boron monoarsenide in P6<sub>3</sub>mc by r²SCAN -> modulus of rigidity 138 GPa, modulus of elasticity 312 GPa; vs observed: BAs (cubic, F-43m): shear modulus = 128 GPa, Young's modulus = 388 GPa (single crystal)
Fe<sub>2</sub>Ru<sub>2</sub>AlSi<sub>3</sub> in Pn-3m by r²SCAN -> atomic volume 12 Å^3/atom
ordered Sn<sub>0.5</sub>Ge<sub>0.5</sub>Se<sub>0.5</sub>S<sub>0.5</sub> (011) in Pmc2<sub>1</sub> by r2SCAN+rVV10 -> surface energy per unit area 0.4 J m-2
CsSn<sub>2</sub>GeSb<sub>3</sub> in Pnma, temperature: 300 by Boltzmann equation in r2SCAN -> average lattice thermal conductivity at 300 K from the Boltzmann transport equation with r2SCAN 0.83 W/m·K, minimum over directions of the lattice thermal conductivity κ<sub>l</sub> at 300 K from r2SCAN Boltzmann transport 0.20 W/m·K, max/min LTC anisotropy at 300 K (DFT-r2SCAN + BTE) 9.25, mean relative phonon linewidth at 300 K (BTE, r2SCAN) 1.50 %, wave-like tunneling fraction of the lattice thermal conductivity at 300 K from the Boltzmann transport equation with r2SCAN 7.02 %
ZnGaO(BO3) in Pnma by r²SCAN -> magnetic moment 0.0 μ_B/atom
wurtzite gallium(III) antimonide by r²SCAN -> incompressibility 53 GPa; vs observed: GaSb (4-coordinated, F-43m): bulk modulus = 56.1 GPa
Sc<sub>3</sub>Zr<sub>5</sub>N<sub>8</sub> in R-3m by DFT-LDA -> modulus of rigidity 172 GPa, modulus of elasticity 424 GPa
MgMnO<sub>3</sub> in Pnma by derived from harmonic phonons (r2SCAN+U, with PBEsol+U's Born charges) -> volumetric specific heat at 298 K from r2SCAN+U harmonic phonons 3.28 MJ/(m³·K)
KBa<sub>7</sub>Fe<sub>2</sub>Ti<sub>3</sub>Nb<sub>3</sub>O<sub>24</sub> in R3m by PBEsol+U, for one domain at 0 K -> magnitude of the longitudinal piezoelectric coefficient d<sub>33</sub> along c 15.6 pC/N
SrMgZn<sub>2</sub>O<sub>4</sub> in Pmn2<sub>1</sub> by r²SCAN -> hydrostatic piezoelectric charge coefficient 1.3 pC/N, lowest principal piezoelectric d coefficient (E ∥ polar axis) -8.6 pC/N, largest shear piezoelectric strain constant 21.1 pC/N, k²_max (thickness-shear mode) 18.3 %
Y<sub>2</sub>CrO<sub>6</sub> in P4<sub>2</sub>/nnm by r²SCAN -> incompressibility 134 GPa
Ti<sub>3</sub>Ta<sub>7</sub> in P2/m by GGA-PBEsol -> modulus of rigidity 47 GPa, modulus of elasticity 130 GPa
Ho2BeAl2B7 in Amm2 by r²SCAN -> r2SCAN electron-phonon resistivity at 300 K in the lowest-resistivity direction 5.55 uOhm cm, ratio of the largest to the smallest principal resistivity calculated with r2SCAN 5.61, ρ<sub>ph</sub>(77 K) from Ziman's formula with r2SCAN 0.72 uOhm cm, phonon-limited temperature coefficient of resistivity α (300 K) 0.534 % per K, Drude relaxation time at 300 K (r2SCAN) 20.7 fs, plasma energy ħω_p (r2SCAN) 4.53 eV
Sr2Pt in I4/mcm, (312) surface by r²SCAN -> surface energy per unit area 0.5 J m-2
BeZn2SnP2Te2 in P-4m2 by HSE -> computed band gap 1.5 eV
Rb2PdSnTe4 in I4/mcm by r2SCAN+rVV10 -> crystallographic density D<sub>x</sub> 5.37 g/cm^3, energy relative to the most stable decomposition products 31 meV/atom, atomization energy per atom 3.16 eV/atom
Sr<sub>5</sub>Ge<sub>2</sub>N<sub>6</sub> (100) in C2/c by r²SCAN -> surface energy per unit area 0.8 J m-2
Mg<sub>3</sub>Rh<sub>4</sub>Al (100) in Im-3m by r²SCAN -> surface energy per unit area 2.0 J m-2
NaBC in P6<sub>3</sub>/mmc by r²SCAN -> formation energy per atom -0.1 eV/atom
dichromium carbide in Pnnm, spin-paired calculation by r²SCAN -> crystallographic density D<sub>x</sub> 6.67 g/cm^3, atomization energy per atom 4.80 eV/atom, total density of states (TDOS) at E<sub>F</sub> 0.867 per eV per atom
LiZr2RhIrCuSn2 in P-4m2 by r2SCAN+rVV10 -> crystallographic density D<sub>x</sub> 9.80 g/cm^3, atomization energy per atom 5.46 eV/atom
CaLuHf2N4 in P2/m by r²SCAN -> minimum plasma energy over polarizations 4.84 eV, second-highest principal plasma energy divided by the highest 1, solar absorptivity of a planar surface 48 %, T<sub>vis</sub> (daylight, 10 nm thick film) 94 %, plasmonic figure of merit −ε′/ε″ at 633 nm 0.00, spectral reflectance at 633 nm 3 %
magnesium fluosilicate in P312, temperature: 300 by Boltzmann equation in the hybrid HSE06 -> HSE06 lattice thermal conductivity κ<sub>lat</sub> at 300 K, averaged over x, y and z 8.9 W/m·K, phonon thermal conductivity κ<sub>ph</sub> in the direction where it is lowest, from the Boltzmann equation with HSE06 at 300 K 7.96 W/m·K, κ<sub>L</sub>,max/κ<sub>L</sub>,min at 300 K (HSE06, BTE) 1.35, average phonon linewidth as a percentage of frequency at 300 K from a BTE calculation at the HSE06 level 1.55 %, off-diagonal fraction κ<sub>OD</sub>/κ<sub>L</sub> at 300 K from phonon Boltzmann transport at the HSE06 level 3.21 %
RbRhTe<sub>2</sub> in R-3m, carriers: electrons by PBEsol, with HSE06's band energies -> n-type density-of-states effective mass from HSE06 bands 0.89 m_0